First-principles data

Within RPBE//r2SCAN+rVV10, the reaction OH(surface) + 1/2 Cl2(g) → Cl(surface) + 1/2 O2(g) + 1/2 H2(g) on rearranged OH-terminated amorphous InGaZnO4 with 1.7 OH/nm² replaced by Cl (1.16 nm² slab cell) (remark: not checked against measurements; one patch of a glass that a learned potential made) is found to have a mean reaction energy (from zero up to this coverage) of 0.69 eV. The reaction HF(g) → HF(surface, split or whole) on HF-covered hydroxylated anatase TiO2(001) (terminal OH density 4.7 nm⁻², HF coverage 4.7 nm⁻²) (1.28 nm² slab cell) was studied in rev-vdW-DF2//r2SCAN+rVV10 (remark: not checked against measurements; a rebuilt layer, which a real surface needn't reach), where its mean reaction energy (from zero up to this coverage) equals -1.12 eV and its mean reaction energy (from 3.1 per nm² up to this coverage) equals -1.10 eV. Within HSE06//r2SCAN+rVV10, the reaction OH(surface) + 1/2 Br2(g) → Br(surface) + 1/2 O2(g) + 1/2 H2(g) on hydroxylated monoclinic ZrO2(-111), with 4.5 bridging OH per nm², after replacing 4.5 OH per nm² by Br (1.33 nm² cell) (remark: not checked against measurements) is found to have a mean reaction energy (from zero up to this coverage) of 1.71 eV. Within rev-vdW-DF2//r2SCAN+rVV10, the reaction H(surface) + 1/2 F2(g) → F(surface) + 1/2 H2(g) on Si(111), with one H on each top Si atom, after replacing 5.2 H per nm² by F (1.15 nm² cell) (remark: r2SCAN+rVV10 missed its lab check on metals) is found to have a mean reaction energy (from zero up to this coverage) of -3.66 eV. The reaction HF(g) → HF(surface, split or whole) on initially bare monoclinic HfO2(-111), after adsorbing 0.8 HF per nm² (1.31 nm² cell) was studied in r2SCAN+rVV10 (remark: not checked against measurements; a rebuilt layer, which a real surface needn't reach), where its mean reaction energy (from zero up to this coverage) equals -2.24 eV. Within rev-vdW-DF2//r2SCAN+rVV10, the reaction 1/2 Cl2(g) → Cl(surface) on initially bare Al(111), after adsorbing 3.6 Cl per nm² (0.83 nm² cell) (remark: r2SCAN+rVV10 missed its lab check; a rebuilt layer, which a real surface needn't reach) is found to have a mean reaction energy (from zero up to this coverage) of -2.10 eV and a mean reaction energy (from 1.2 per nm² up to this coverage) of -2.08 eV. Within rev-vdW-DF2//r2SCAN+rVV10, the reaction H2O(g) → O(surface) + H2(g) on O-adsorbed Cu(111) (θ = 9.1 O/nm², initially adsorbate-free surface) (0.66 nm² slab cell) (remark: r2SCAN+rVV10 missed its lab check; a rebuilt layer, which a real surface needn't reach) is found to have a mean reaction energy (from zero up to this coverage) of 0.85 eV. The reaction NH3(g) → N(surface) + 3/2 H2(g) on initially bare Mo(100), after adsorbing 10.1 N per nm² (0.79 nm² cell) was studied in RPBE//r2SCAN+rVV10 (remark: r2SCAN+rVV10 missed its lab check; a rebuilt layer, which a real surface needn't reach; r2SCAN+rVV10's magnetism here may be an artefact), where its mean reaction energy (from zero up to this coverage) equals -0.73 eV. The reaction O(surface) + Cl2(g) → 2 Cl(surface) + 1/2 O2(g) on initially clean α-Al2O3(0001) surface with 2.9 O atoms per nm² each replaced by 2 Cl (1.37 nm² slab cell) was studied in r2SCAN+rVV10 (remark: not checked against measurements), where its mean reaction energy (from zero up to this coverage) equals -0.93 eV. The reaction O(surface) + 2 HBr(g) → 2 Br(surface) + H2O(g) on initially bare (10-10) surface of wurtzite ZnO, with 0.7 nm⁻² O each replaced by 2 Br (1.34 nm² slab cell) was studied in RPBE//r2SCAN+rVV10 (remark: not checked against measurements), where its mean reaction energy (from zero up to this coverage) equals -2.08 eV. Within (RPA+rSE)@PBEsol//r2SCAN+rVV10, the reaction N(surface) + 3 HCl(g) → 3 Cl(surface) + NH3(g) on rearranged form of bare β-Si3N4(0001), after replacing 1.3 N per nm² by 3 Cl each (1.50 nm² cell) (remark: not checked against measurements; a rebuilt layer, which a real surface needn't reach; its edge-sharing tetrahedra may be unusually reactive) is found to have a mean reaction energy (from zero up to this coverage) of -6.95 eV. The reaction HF(g) → HF(surface, split or whole) on restructured surface of fluorine-containing amorphous SiO2 following uptake of 1.4 HF per nm² (1.45 nm² slab cell) was studied in r2SCAN+rVV10 (remark: not checked against measurements; a rebuilt layer, which a real surface needn't reach; one patch of a glass that a learned potential made), where its mean reaction energy (from zero up to this coverage) equals -0.93 eV and its mean reaction energy (from 0.7 per nm² up to this coverage) equals -0.80 eV. The reaction 1/2 F2(g) → F(surface) on TiN(100) surface carrying 1.4 adsorbed fluorine atoms per nm², with no adsorbates beforehand (0.71 nm² slab cell) was studied in r2SCAN+rVV10 (remark: not checked against measurements), where its mean reaction energy (from zero up to this coverage) equals -4.66 eV. The reaction OH(surface) + 1/2 Cl2(g) → Cl(surface) + 1/2 O2(g) + 1/2 H2(g) on Si0.5Ge0.5(100), with OH on each dimer's Si and H on its Ge, on alternate sides of the row, after replacing 0.8 OH per nm² by Cl (1.23 nm² cell) was studied in r2SCAN+rVV10 (remark: this method missed its lab check on metals; one random arrangement of the alloy), where its mean reaction energy (from zero up to this coverage) equals 1.29 eV. The reaction Br(g) → Br(surface) on initially bare NiSi(010), in the setting Pnma, whose b is the shortest axis, after adsorbing 10.6 Br per nm² (1.13 nm² cell) was studied in r2SCAN+rVV10 (remark: not checked against measurements; a rebuilt layer, which a real surface needn't reach; the starting surface has a lower form), where its mean reaction energy (from zero up to this coverage) equals -2.81 eV. Within HSE06//r2SCAN+rVV10, the reaction 1/2 F2(g) → F(surface) on initially unpassivated, dimerized diamond (100) in the symmetric (2×1) structure, after adsorbing 7.9 fluorine atoms per nm² (1.01 nm² slab cell) (remark: r2SCAN+rVV10 missed its lab check on metals; r2SCAN+rVV10's magnetism here may be an artefact) is found to have a mean reaction energy (from zero up to this coverage) of -3.92 eV and a mean reaction energy (from 4.0 per nm² up to this coverage) of -3.91 eV. Within HSE06//r2SCAN+rVV10, the reaction HBr(g) → HBr(surface, split or whole) on InP(110) slab with 4.1 HBr per nm² adsorbed on its originally bare surface (1.47 nm² slab cell) (remark: r2SCAN+rVV10 missed its lab check on metals) is found to have a mean reaction energy (from zero up to this coverage) of -1.66 eV and a mean reaction energy (from 2.0 per nm² up to this coverage) of -1.72 eV. The reaction 1/2 Cl2(g) → Cl(surface) on Cl-adsorbed W(110) (θ = 1.2 Cl/nm², initially adsorbate-free surface) (0.85 nm² slab cell) was studied in rev-vdW-DF2//r2SCAN+rVV10 (remark: r2SCAN+rVV10 missed its lab check), where its mean reaction energy (from zero up to this coverage) equals -2.82 eV. Within r2SCAN+rVV10, the reaction 1/2 H2(g) → H(surface) on initially bare CoSi2(111), ending in a Si-Co-Si trilayer, after adsorbing 3.6 H per nm² (1.10 nm² cell) (remark: not checked against measurements) is found to have a mean reaction energy (from zero up to this coverage) of -0.65 eV and a mean reaction energy (from 0.9 per nm² up to this coverage) of -0.67 eV.